## NiAg8 (space group I4/mmm)
PET-OMat-S (machine-learned potential) results
lowest optical phonon at the zone centre (negative if imaginary): 78.39 cm⁻¹

## C$_2$H$_4$Sb$_4$ (space group No. 9), at 4.5 GPa
r2SCAN+D3(BJ) results
lowest optical phonon at the zone centre (negative if imaginary): 50.33 cm⁻¹